According to r2SCAN+rVV10, MgBiO2Cl [P21/m] has a mass density of 5.67 g/cm3, a ΔE vs. competing phases of 92 meV atom⁻¹ and an energy of cohesion of 4.30 eV/atom. At the r2SCAN level, Bi2LaLiCs2 [Ibam] shows a heat of formation of -0.77 eV/atom. At the PBE level, Pt2LaSi2 [P4/nmm] shows a heat of formation of -1.12 eV/atom. At the HSE06 level, CsHgCl3 [Pmm2] shows a calculated smallest direct gap of 3.99 eV, a mass density of 4.37 g/cm3 and a ΔE vs. competing phases of 8 meV atom⁻¹. According to r2SCAN, Cs2PbMo2O8 [P-3m1] has a net magnetization of 0.00 μ_B/atom. At the r2SCAN+rVV10 level, CuOHF [P212121] shows a transport spin polarization for the optimal current direction of 0.0 %, a maximum altermagnetic spin splitting of 0.00 eV, a mean altermagnetic spin-splitting energy ⟨ΔE⟩ of 0.000 eV and an E(lowest non-altermagnetic order) − E(lowest altermagnetic order) of -1.3 meV per magnetic atom. At the r2SCAN+rVV10 level, Mn2CsAsS [Cmmm] shows a heat of formation of -0.98 eV/atom. According to PBEsol+DMFT at 600 K, paramagnetic, TiLaSrO4 [C2/m] has a ratio of the DMFT effective mass to the band mass of 2.4 and a Sommerfeld coefficient γ per formula unit from DMFT of 27.8 mJ/(mol K²). At the r2SCAN+rVV10 level, ErLiTe2 [P3m1] shows a mass density of 5.85 g/cm3. According to r2SCAN, Sm2Pt2Ag [P4/mbm] (element: H) has a mean binding energy of the H atoms taken up on filling of 0.12 eV. According to r2SCAN, the (10-13) surface of ScMgTl [P63/mmc] has a γ_surf of 1.07 J m-2. At the r2SCAN level, Li15Sn2Si [P6/mmm] shows a heat of formation of -0.26 eV/atom. At the r2SCAN level, Co2MnTi2Sb3 [P31] shows a mass density of 7.13 g/cm3, an energy of cohesion of 4.11 eV/atom and a DOS at the Fermi level of 0.376 per eV per atom. In experiments on CuCl2(H2O)2 (Pmna), the formation enthalpy is -808 kJ/mol (298 K). At the r2SCAN+rVV10 level, CuCl2·2H2O [C2/m] shows a heat of formation of -0.98 eV/atom. At the r2SCAN level, stannite HgCu2GeTe4 shows a heat of formation of -0.15 eV/atom. At the r2SCAN+U level, Ni2Ag3F7 [Cm] shows a heat of formation of -1.74 eV/atom.